| Crystal | Functional | Remark | Result |
|---|---|---|---|
| Fm-3m Al(111) on Cmcm La3TaO7(100), fit 3 | r2SCAN+rVV10 | this method failed a lab check: work of separation | work of separation 0.740 J/m² |
| Bi2O2Se(103) [I4/mmm] on top of PtAs2(110) [Pa-3] | r2SCAN+rVV10 | - | work of separation 0.822 J/m²; shortest distance across 1.76 Å; interface dipole -0.505 eV |
| I4/mmm In(110) on F-43m SiC(110) | r2SCAN+rVV10 | this method failed a lab check: work of separation | work of separation 1.86 J/m² |
| BiNbO4(110) [Pnna] on top of SrCaSn(101) [Pnma] | r2SCAN+rVV10 | - | work of separation 2.19 J/m²; shortest distance across 2.18 Å; interface dipole 1.25 eV |
| In0.625Ga0.375As0.0625P0.9375/In0.4375Al0.375Ga0.1875As heterostructure, (001) orientation, at the in-plane lattice constant of In0.375Al0.625As | HSE06 + SOC | - | electron barrier from the first layer into the second 0.0161 eV; hole barrier from the first layer into the second -0.167 eV; calculated first layer's gap 1.43 eV; calculated second layer's gap 1.28 eV |
| film of TaB2(10-11) [P6/mmm] on SrCl2(111) [Fm-3m] | r2SCAN+rVV10 with HSE06 band edges | this method failed a lab check: a barrier's change between two metals on one substrate | electron barrier 2.57 eV; hole barrier 4.08 eV |
| GaF3(11-20) [R-3c] on top of NaF(100) [Fm-3m] | r2SCAN+rVV10 | - | work of separation 0.575 J/m²; shortest distance across 1.85 Å; interface dipole 3.79 eV |
| CaAgP(10-10) [P-62m]/BaZrN2(001) [P4/nmm] heterojunction | r2SCAN+rVV10 with HSE06 band edges | - | valence offset (film less substrate) 1.16 eV; conduction offset (film less substrate) -0.678 eV |